FeTcTiSb in F4̄3m by DFT-r2SCAN -> electron density of states mass 2.8 m_e, effective density of conduction states at 300 K 1.2e+20 per cm³, distance to the next conduction band 0.01 eV, hole mass 0.42 m_e, hole density of states mass 0.82 m_e, effective density of valence states at 300 K 1.9e+19 per cm³
Ni₄MnLa in Cmmm by DFT-r2SCAN -> elastic constant (C44) 42.8 GPa, elastic constant (C55) 75.2 GPa, elastic constant (C66) 39.5 GPa
La2InGa2 in C2/m by DFT-r2SCAN -> electrons per atom (filled shells, La 5d) 2.1, band centre from the Fermi level (filled shells, La 5d) -1.77 eV, electrons per atom (filled shells, La 4f) 0.1, band centre from the Fermi level (filled shells, La 4f) -1.32 eV, electrons per atom (filled shells, In 5s) 1.0, band centre from the Fermi level (filled shells, In 5s) -6.03 eV
MnPd7As2 in I4/mmm by DFT-r2SCAN -> mean Bader basin volume (Mn) 11.3 Å³, mean Bader basin volume (Pd) 17.0 Å³, mean Bader basin volume (As) 14.7 Å³
Ir₈Fe₃ in C2/m by DFT-r2SCAN -> electrons per atom (filled shells, Fe 3d) 6.5, band centre from the Fermi level (filled shells, Fe 3d) -3.47 eV, electrons per atom (filled shells, Ir 5d) 7.9, band centre from the Fermi level (filled shells, Ir 5d) -3.72 eV
Rb8O3I2 in C2/m by r2SCAN+rVV10 -> electrons per atom (filled shells, Rb 4p) 6.0, band centre from the valence band top (filled shells, Rb 4p) -11.16 eV, electrons per atom (filled shells, O 2p) 5.4, band centre from the valence band top (filled shells, O 2p) -0.28 eV, electrons per atom (filled shells, I 5p) 5.7, band centre from the valence band top (filled shells, I 5p) -3.25 eV
AlPdAu₂ in Fmmm by DFT-r2SCAN -> calculated band gap 0.00 eV
ZnF2 in Pbcn by DFT-r2SCAN -> mean electron mass 0.45 electron masses
AgErTe₂ in P4̄2₁m by r2SCAN+rVV10 shifted to the HSE06 gap -> refractive index at long wavelengths 3.08, electronic permittivity 9.50, refractive index at 589 nm 3.74, birefringence at long wavelengths 0.088, birefringence at 589 nm 0.052, onset of direct absorption at 1 per μm 1.95 eV
Cu₄Ca₂GeSi₃ in P4̄m2 by DFT-r2SCAN -> electrons per atom (filled shells, Si 3p) 3.5, band centre from the Fermi level (filled shells, Si 3p) -3.04 eV
RaSrI4 in R-3m by r2SCAN+rVV10 -> mean Bader basin volume (Ra) 33.1 Å³, mean Bader basin volume (Sr) 21.6 Å³, mean Bader basin volume (I) 52.0 Å³
BiIr₂Zr₂As in Pm by r2SCAN shifted to the HSE06 gap -> refractive index at 589 nm (at 32° from a) 4.65, refractive index at 589 nm (at 12° from c) 4.68, refractive index at 589 nm (along b) 4.69